Computed values

Formula; System; Functional; Remark; Result
amorphous Si3N4 with 4.3 NH2 and 4.3 NH per nm²; reaction N-H* + HfCp2Me2 → N-Hf(C5H5)2Me* + CH4 (HfCp2Me2 = bis(cyclopentadienyl)dimethylhafnium), 1.16 nm² cell, gas at 10 Pa; transition-state theory on ωB97M-V//r2SCAN+rVV10; "not checked against measurements; its edge-sharing tetrahedra may be unusually reactive; one patch of a glass that a learned potential made; the slab has a lower form"; "EA (Arrhenius) for volatile product desorption at 250 °C 0.11 eV; log10 of the desorption rate constant of the gaseous product in s⁻¹ at 250 °C 12.5"
methylated amorphous SiO₂ with 2.8 Si-CH₃/nm² and 1.4 OH/nm² (model of SiOCH); "reaction O-H* + Ru(EtCp)(dmpd) → O-Ru(EtCp)* + Hdmpd (Ru(EtCp)(dmpd) = (2,4-dimethylpentadienyl)(ethylcyclopentadienyl)ruthenium) at a full inhibitor layer of bis(dimethylamino)dimethylsilane (bound by SiMe2(NMe2)2 + H* → SiC4H12N* + C2H7N; 0.7 per nm²), in-plane cell area 1.45 nm², pressure of the gas 10 Pa"; transition-state theory on HSE06-D3(BJ)//r2SCAN+rVV10; "not checked against measurements; one patch of a glass that a learned potential made; the slab may have a lower form; with estimated vibrations"; "EA (Arrhenius) for volatile product desorption at 250 °C 1.38 eV; log10 of the desorption rate constant of the gaseous product in s⁻¹ at 250 °C 6.4"
OH-terminated amorphous Al₂O₃ (7.2 OH nm⁻²); "reaction O-H* + GaMe3 → O-GaMe2* + CH4 (GaMe3 = trimethylgallium) at a full inhibitor layer of aniline (bound by aniline + OH* → C6H6N* + H2O; 4.5 per nm²), less one molecule per cell,, in-plane cell area 1.11 nm², pressure of the gas 10 Pa"; transition-state theory on r2SCAN+rVV10; "not checked against measurements; one patch of a glass that a learned potential made; the slab has a lower form; with estimated vibrations"; "EA (Arrhenius) for volatile product desorption at 250 °C 0.07 eV; log10 of the product desorption prefactor in s⁻¹ (250 °C) 12.5; log10 of the desorption rate constant of the gaseous product in s⁻¹ at 250 °C 11.8"
a-HfO₂ with 6.7 F/nm²; reaction F* + BuSH → SBu* + HF (BuSH = butanethiol), in-plane cell area 1.19 nm², pressure of the gas 10 Pa; transition-state theory on optB88-vdW//r2SCAN+rVV10; "not checked against measurements; one patch of a glass that a learned potential made; other bonds change too; the slab has a lower form"; "EA (Arrhenius) for volatile product desorption at 250 °C 1.13 eV; log10 of the desorption rate constant of the gaseous product in s⁻¹ at 250 °C 5.3"